Computed values

the P21/c monoclinic phase of Hf0.25Zr0.75O2 with Y dopants at 6.25% of cation sites and charge-neutralizing O vacancies at 1.56% of sites (fully relaxed, single Zr23Hf7Y2O63 SQS) was studied in r²SCAN+rVV10, where its effective coordination number (ECN) of O equals 3.4 and its mean bond length at O sites equals 2.141 Å.
(Ge, Sn) co-doped monoclinic ZrO2 (P21/c) with 6.25% Ge and 6.25% Sn on the cation sites (fully relaxed, single Zr28Ge2Sn2O64 SQS) was studied in r²SCAN+rVV10, where its effective coordination number (ECN) of O equals 3.2 and its mean bond length at O sites equals 2.111 Å.
Within r²SCAN+rVV10, non-polar orthorhombic (Pbcn) HfO2 with Y on 6.25% of the cation sites and Nb on 6.25% of the cation sites (clamped to the polar phase's (001) plane at 0% biaxial strain, in its own lowest orientation, one quasi-random Hf28Y2Nb2O64 cell) is found to have an effective coordination number (ECN) of O of 2.9 and a mean bond length at O sites of 2.087 Å.
Within r²SCAN+rVV10, layered hexagonal (held flat) Zn0.67Mg0.33O with S on 8.33% of the anion sites (stress-free, one quasi-random Zn32Mg16O44S4 cell) is found to have an effective coordination number (ECN) of O of 4.3 and a mean bond length at O sites of 2.027 Å.